Calculated properties

- GaIn₃As₃P at a strain of −2%: VASP (HSE06, coarse mesh) direct hole Auger coefficient Cp (log10) -28.40 cm⁶/s, lowest indirect valley (X or L) energy above the direct valley 0.419 eV